r2SCAN-D4/SMD//B3LYP-D4 gives the oxidation of SiF3–Ge(SiH3)3 (SiGe model cluster) at the Si–Ge bond by CH3COOOH(aq) (3 extra explicit H2O, [etchant] = 1 M, multistep oxidation pathway) (remark: this method missed its lab check; the change with temperature is unreliable; ωB97M-V's barriers for Ge and SiGe are far above those from measured etch rates) a log10 of the Eyring rate per bond in s⁻¹ (80 °C, 1 mol/L of etchant) of 5.9.
r2SCAN+rVV10 on r2SCAN geometries predicts that an extra Ag atom in amorphous Al3O3N (charge -1, Fermi level at mid-gap, mean over cells' lowest sites) (remark: not checked against measurements; a learned potential made the glass) has a solution energy (against bulk Ag) of 3.45 eV and a solution energy (against a free Ag atom) of 0.28 eV.
LAK on r2SCAN geometries gives a Ga atom (with a share of the trapped electrons; neighbours O at 1.84, 1.85 and 1.86 Å; nearest metal Ga at 2.43 Å; 1.61 Å from the defect) at an O vacancy (charge 0; the missing O was bonded to 2 Ga and 1 Zn; nearest metals Ga at 1.5 Å, Ga at 1.6 Å, Zn at 2.4 Å, Ga at 3.3 Å and Zn at 3.5 Å) in amorphous mixed oxide of indium, gallium and zinc in the atomic proportions 1:3:6 (remark: such values missed their lab check; a learned potential made the glass) a quadrupole coupling C_Q of ⁷¹Ga of -16.3 MHz and a field-gradient asymmetry η of 0.36.
rev-vdW-DF2//r2SCAN+rVV10 predicts that the etch step (*N)(*O)2Si(NH2) + HF(g) + H2O(g) → (*N)(*O)SiF(NH2) + *OH + H2O(g) (HF breaking the Si-O back bond, with H2O as the proton's relay) on Si2N2O (amorphous, surface groups per nm²: 1.7 NH2, 3.4 OH, 3.4 NH) (at the silicon atom that originally has 1.63 and 1.64 Å Si-O bonds and 1.71 and 1.72 Å Si-N bonds, losing the 1.63 Å bond, 1.18 nm² per cell) (remark: r2SCAN+rVV10 missed its lab check on barriers; a higher saddle may lie on the way; a lower path may exist; its edge-sharing tetrahedra may be unusually reactive; one patch of a glass that a learned potential made; one site of one small amorphous model; the surface is metastable, as it has a lower form) has an activation barrier (from the adsorbed state) of 1.03 eV, a transition-state energy (relative to the separated reactants) of -0.58 eV and a reverse barrier (from the adsorbed products) of 0.56 eV.
LDA on r2SCAN+rVV10 geometries predicts that an isolated slab with 6 metal-atom layers built from bulk ferroelectric Pca21 Hf0.5Zr0.5O2 in the (111) orientation (polar axis c, Hf and Zr in alternate planes, with 1 × (OH⁻ added on the positive face and H⁺ added on the negative face), doped with 1 La for Hf and 1 interstitial H per 45 Å² cell, dopants in the outermost cation layer at the polarization's negative face) (remark: not checked against measurements; sensitive to the arrangement of H) has a change on doping in the vacuum-level step (polarization's positive face minus polarization's negative face) of 0.98 eV.
HSE06-D3(BJ)//r2SCAN+rVV10 predicts that the reaction AlMe3 → AlMe2* + Me* (dissociative adsorption) on monolayer MoS2, with one top S in 16 missing (1.40 nm² cell) (remark: r2SCAN+rVV10 missed its lab check on barriers; a spin crossing wasn't calculated; a structure isn't fully relaxed; its electronic state is in doubt; the path was followed in a higher electronic state) has an activation barrier (largest rise from a minimum to a saddle) of 0.95 eV, a transition-state energy (relative to the separated reactants) of 0.05 eV, a reverse barrier (largest rise from a minimum to a saddle) of 0.20 eV and an overall barrier (largest rise from any state to a later one) of 0.95 eV.
r2SCAN on HSE06 geometries predicts that B on N's site next to interstitial H in h-BN [P63/mmc] (at the measured lattice, charge 0, spin 1/2, about Cs symmetry, nucleus: N with 3 B at 1.45 Å, 3.26 Å from the atom with the most spin, mean of 2 alike) has a quadrupole coupling eQVzz/h of ¹⁴N of -0.07 MHz and a net spin on the atom (in its Voronoi cell) of 0.016 electrons.
RPBE gives diffusive transport of Re in a bulk bcc W matrix (remark: the same calculation in r2SCAN missed its lab check) an activation energy including any defect formation of 4.67 eV.
optB88-vdW//rev-vdW-DF2 predicts that IrCl3 adsorbed on Si-terminated IrSi(011) (axes b < a < c) precovered with 3.8 N(CH3)2 per nm² (slab area 1.57 × 10⁻¹⁴ cm² per cell) (remark: the same calculation in rev-vdW-DF2 missed its lab check on clean surfaces; the layer rearranges into a higher form than its reference, and a lower one may exist; an adsorbed state may be short-lived; it may split as it lands) has an adsorption energy (negative if bound) of -4.22 eV.
r2SCAN+rVV10 gives a wurtzite-phase Al0.67Sc0.33N (0001) layer between two grounded Ti-terminated TiN (111) contacts (8 cation planes thick, ordered alloy with zigzag chains of the rarer cation, rock-salt TiN strained to fit the film, abrupt single-domain model, with Hf in place of all the outermost cations at its top interface, at the top electrode) (remark: this method missed its lab check; the electrode is strained by up to 5.6%; includes any change in the interface's bonding) a change in the electron barrier on polarization switching (pointing away from the electrode minus toward it) of -0.12 eV and an effective screening length of -0.005 Å.
r2SCAN gives hafnium diboride [P6/mmm] (structure type AlB2, tensile axis ∥ [2-1-10], other σ_ij = 0) a volume change (at 1% tensile strain) of 0.7 %, a volume change (at 2.5% tensile strain) of 1.7 %, a volume change (at 5% tensile strain) of 3.5 %, a volume change (at 7.5% tensile strain) of 5.3 % and a volume change (at 10% tensile strain) of 7.1 %.
rev-vdW-DF2 predicts that the cyclic surface species cyclo[C(CHCH3)CHCHCHCH] on the mixed cobalt/silicon-terminated CoSi2(110) face has a zero-point energy change on adsorption of 0.03 eV, a net Bader charge on the adsorbate of -2.30 e, a work function change on adsorption (one adsorbate per 1.21 nm²) of -0.73 eV and a highest harmonic wavenumber of the adsorbate of 3028 cm-1.
r2SCAN gives He_i in titanium disilicide [Cmcm] (p(He) = 1 bar, compound formation neglected) (remark: not checked against measurements) a log10 of the solubility in He atoms per host atom (100 °C) of -63.3, a log10 of the solubility in He atoms per host atom (400 °C) of -38.3 and a log10 of the solubility in He atoms per host atom (800 °C) of -26.6.
ωB97M-V//ωB97X-D3(BJ) predicts that the abstraction reaction SnCl4 + SiCl3 → SnCl3 + SiCl4 in the gas phase has a Eckart tunneling factor at the highest transition state (100 °C) of 1.1, a Eckart tunneling factor at the highest transition state (200 °C) of 1, a Eckart tunneling factor at the highest transition state (300 °C) of 1 and a Eckart tunneling factor at the highest transition state (400 °C) of 1.
r2SCAN on HSE06 geometries gives Se_O in m-hafnia (charge +3, spin 1/2, on the O site with 3 Hf at a mean 2.08 Å, about C1 symmetry, nucleus: Hf with 6 O at 2.00 to 2.30 Å and 1 Se at 2.55 Å, 2.55 Å from the atom with the most spin) (remark: this charge is never the stable one; the isotropic part lacks core polarization) an isotropic ¹⁷⁷Hf hyperfine coupling a of -9.47 MHz and an axial ¹⁷⁷Hf hyperfine coupling b (A∥ = a + 2b) of 0.69 MHz.
HSE06 predicts that V_O–V_O in zircon (ZrSiO4) (charge -3, spin 1/2, about C1 symmetry, nucleus: O with 1 Si at 1.71 Å and 2 Zr at 2.12 to 2.20 Å, 3.9 Å from the atom with the most spin) has an isotropic ¹⁷O hyperfine coupling a of 6.72 MHz, an axial ¹⁷O hyperfine coupling b (A∥ = a + 2b) of -1.26 MHz, a quadrupole coupling eQVzz/h of ¹⁷O of -3.17 MHz, a field-gradient asymmetry η of 0.44, a net spin on the atom (in its Voronoi cell) of -0.004 electrons and a net s spin on the atom (in its PAW sphere) of -0.001 electrons.
rev-vdW-DF2 predicts that Ru(acac)2(CO)2 adsorbed on Ru(10-15) precovered with 5.9 Al per nm² (1.69 nm² cell, acac: acetylacetonate) has a longest Ru-O bond length within the adsorbate of 2.16 Å and a longest Ru-C bond length within the adsorbate of 2.03 Å.
r2SCAN+rVV10//rev-vdW-DF2 gives AlH2(Me-amd) adsorbed on Al/Cu-terminated θ-CuAl2(101) (Me-amd: N,N'-dimethylacetamidinate) (remark: the same calculation in rev-vdW-DF2 missed its lab check) an adsorption energy (negative if bound) of -1.88 eV and a formation energy (against Al(s), CH4(g), NH3(g) and H2(g)) of 2.88 eV.
rev-vdW-DF2 gives the reaction ScCp3* → Sc(cyclo[CCHCHCHCH])Cp2* + H* on Sc/Si-terminated ScSi(010) (axes c < a < b) a C-H distance in the transition state (breaking bond) of 1.63 Å, a magnitude of the transition state's imaginary frequency (rigid slab) of 871 cm-1, a net Bader charge on the adsorbate in the transition state of -1.39 e and a zero-point correction to the forward barrier of -0.18 eV.
HSE06 gives an O-decorated N vacancy near the interface of Al0.25Ga0.75N grown pseudomorphically on GaN(0001) (1.0 Å into the Al0.25Ga0.75N from interface 1, the Ga face, (0001), of GaN against Al0.25Ga0.75N) (remark: one site in one model; shallow levels aren't counted) a stable charge across the gap of GaN of 1 e.
ωB97M-V/SMD//B3LYP-D4 gives the aqueous cleavage of the Ge-O bond of Ge(GeH3)2(OH)-OGeH3 (a cluster model of germanium's native oxide) by HF2⁻ (3 further explicit waters, etchant at 1 mol/L, associative path) (remark: this method missed its lab check) a Gibbs energy barrier at 25 °C (largest rise from the reactants or any minimum reached first) of 41.7 kJ/mol, a log10 of the Eyring rate per bond in s⁻¹ (25 °C, 1 mol/L of etchant) of 5.5 and a log10 of the second-order Eyring rate constant per bond in L mol⁻¹ s⁻¹ (25 °C, dilute limit) of 5.5.
r2SCAN ΔSCF on HSE06 geometries predicts that an In atom (bonded to 6 O at 2.11 to 2.48 Å; 3.6 Å from the defect's centre; 0.3 Å into the amorphous InGaZnO4 from the interface) at an O vacancy with added H (charge +3; 0.6 Å into the amorphous InGaZnO4 from the interface) in a stack of a-SiO2 on a-InGaZnO4 (model 2) (remark: atoms' shifts narrowly missed their lab check; one small model of the interface; includes a wider rearrangement of the stack; atoms move off their sites; the passivant doesn't stay bonded at the defect) has a core-level In 3d binding-energy shift (relative to the mean line inside the amorphous InGaZnO4 without the defect) of 1.31 eV.
HISS gives interstitial H in amorphous In-Sn-O with an In/Sn atomic ratio of 9/1 (average over sites) (remark: a learned potential made the glass; not checked against measurements; leaves out levels buried in the valence band, so may be too shallow; some of its traps are shallow in r2SCAN, and may ionise in a larger cell) a filled Kohn-Sham defect level relative to the conduction band minimum (charge -1, as a hydroxyl beside two trapped electrons) of -0.83 eV.
ωB97M-V//r2SCAN+rVV10 gives the reaction O-SiHCl2* + H2O → O-SiHCl(OH)* + HCl (co-reactant's ligand exchange; following O-H* + SiHCl3 → O-SiHCl2* + HCl; the grafted Si is bonded to one O of the surface) on amorphous SiO2 with 4.1 OH per nm² (1.45 nm² cell) (remark: r2SCAN+rVV10 missed its lab check on barriers; one patch of a glass that a learned potential made) an activation barrier (largest rise from a minimum to a saddle) of 0.68 eV, a transition-state energy (relative to the separated reactants) of 0.16 eV and a reverse barrier (largest rise from a minimum to a saddle) of 0.72 eV.